First-principles data

compound; case; theory; remark; Bader charge of the Sc atom (in the top atomic layer) [e]; Bader charge of the Sc atom (in the second atomic layer) [e]; Bader charge of the Sc atom (in the third atomic layer) [e]; Bader charge of the Sc atom (in the fourth atomic layer) [e]; Bader charge of the Sc atom (in the fifth atomic layer) [e]
pristine (11-20) facet of AlN; neutral Sc atom on Al's site, 1.07 nm² cell; r2SCAN+rVV10; charges from the smooth valence density; 1.87; 1.87; 1.87; 1.87; 1.87